First-principles data

[r2SCAN+rVV10] SrAs2P [C2/m]: formation energy = -0.75 eV/atom
[HSE06] ordered In0.125Al0.875Si2O6 [P1]: calculated band gap = 5.44 eV
[r2SCAN] Heusler LiNi2Sn: bulk modulus = 123 GPa
[r2SCAN] D019 WIr3 [P63/mmc], (10-13) surface: work function = 4.92 eV
[r2SCAN0] Mg8Sc15AlO32 [R-3m]: net magnetic moment = 0.00 μB/atom
[r2SCAN] Sr16BiSc15O40 [Cm]: formation energy = -3.33 eV/atom
[an optimally tuned hybrid (PBE-based)] AgBO2 [Cc]: tuned share of exact exchange at short range = 39.2 %, spread of the Wannier function that it's tuned on = 0.76 Å²
[r2SCAN+D4] (13-1) Ge3TeSe2 surface [Cm]: surface energy = 0.31 J/m2
[HSE06] Cs3ErTe3 [C2/m] (remark: 4f levels left out): calculated band gap = 2.88 eV
[r2SCAN] Ti3AlC4 [Pm-3m], dilute solid solution of lutetium: heat of solution of Lu = -1.44 eV, heat of solution of Lu at saturation = 0.71 eV, change of volume by one atom of Lu = 8.2 Å³
[r2SCAN+rVV10] NaSbI4 [P2/c]: bulk modulus = 12 GPa
[RPA, on RPBE's structures] (111) Li2NiSi surface [F-43m], sites: 1: adsorption energy of CO in the RPA = -1.19 eV